ZrTa2C3 (I4/mmm, no. 139), uniaxial strain ∥ [100]: +2.4% / DFT (LDA) / density of states within about 0.2 eV of the Fermi level: 0.311 states/eV per atom
MgInB4 (P6/mmm, no. 191) / HSE12 / density of states within about 0.2 eV of the Fermi level: 0.097 states/eV per atom
layered perovskite Sr2RuO4 (I4/mmm) / DFT-PBEsol / density of states within about 0.2 eV of the Fermi level: 0.476 states/eV per atom
In2AlF6 (C2/m, no. 12) / DFT-HSE06 / density of states within about 0.2 eV of the Fermi level: 0.037 states/eV per atom
SrScAg2Ga2 (P-3m1, no. 164), uniaxial strain ∥ [0001]: +1.5% / DFT-r2SCAN / density of states within about 0.2 eV of the Fermi level: 0.482 states/eV per atom / energy relative to the unstrained cell: 1.376 meV/atom / uniaxial stress, positive in tension: 1.286 GPa
Nb4V2Mo3 (P-3m1), -2% biaxial strain in the (0001) plane / r2SCAN+rVV10 / density of states within about 0.2 eV of the Fermi level: 1.048 states/eV per atom
Zr2Ti2Zn (Cmmm, no. 65), in the Zr2Ti2Ag lattice / r2SCAN+SOC / density of states within about 0.2 eV of the Fermi level: 1.161 states/eV per atom
ZrSi4C3Ge2 (Imm2, no. 44) / r2SCAN+rVV10 / density of states within about 0.2 eV of the Fermi level: 0.241 states/eV per atom